Calculated properties

* tetragonal Fe2CuO4 (I4_1/amd, No. 141): r2SCAN+U modulus of elasticity in shear 67 GPa, Young's modulus E 178 GPa; vs experiment: Fe2CuO4 (phase not stated): Young's modulus 150 GPa (298 K, approximate)
* Mn2Mo3C (P4_132, No. 213): DFT-r2SCAN modulus of elasticity in shear 99 GPa, Young's modulus E 258 GPa
* Zn2Re6Zr3Hf (P3m1, No. 156): DFT-r2SCAN modulus of elasticity in shear 69 GPa, Young's modulus E 186 GPa
* Ni4Ti7SiB12 (Pmmm, No. 47): DFT-r2SCAN modulus of elasticity in shear 137 GPa, Young's modulus E 345 GPa
* MoWBeMgN4 (R3m, No. 160): DFT-r2SCAN modulus of elasticity in shear 166 GPa, Young's modulus E 415 GPa
* Os3ZrB2 (P6/mmm, No. 191): DFT-r2SCAN modulus of elasticity in shear 138 GPa, Young's modulus E 359 GPa
* NbZrC2 (R-3m, No. 166): DFT-r2SCAN modulus of elasticity in shear 198 GPa, Young's modulus E 477 GPa; vs experiment: Zr0.5Nb0.5C (alloy, Fm-3m): Young's modulus 451 GPa (before irradiation)
* Ni3Co3P2S (P-62m, No. 189): DFT-r2SCAN modulus of elasticity in shear 47 GPa, Young's modulus E 131 GPa
* Sb4Se3S3 (P2_1/m, No. 11): r2SCAN+rVV10 modulus of elasticity in shear 14 GPa, Young's modulus E 36 GPa
* RhFe3O6 (Pna2_1, No. 33): r2SCAN+U modulus of elasticity in shear 62 GPa, Young's modulus E 167 GPa
* Pd3IrMn4 (P4mm, No. 99): DFT-r2SCAN modulus of elasticity in shear 70 GPa, Young's modulus E 181 GPa
* Pd3Pb (Pm-3m): DFT-r2SCAN modulus of elasticity in shear 50 GPa, Young's modulus E 134 GPa
* Be15Rh32Si17 (Im-3m, No. 229): DFT-r2SCAN modulus of elasticity in shear 105 GPa, Young's modulus E 276 GPa
* CsClO4 (P4/n, No. 85): DFT-r2SCAN modulus of elasticity in shear 9 GPa, Young's modulus E 23 GPa
* YFeRhGe2 (P4/nmm): DFT-r2SCAN modulus of elasticity in shear 56 GPa, Young's modulus E 147 GPa
* AlOsO4 (Cmmm): DFT-r2SCAN modulus of elasticity in shear 128 GPa, Young's modulus E 326 GPa